crystal & theory & remark & ΔE_diss(0 K) [eV] \\
\hline
gas-phase dissociation Sb(OMe) → Sb + OCH3 & r2SCAN-D4//ωB97X-D3(BJ) & not checked against measurements & 2.39 \\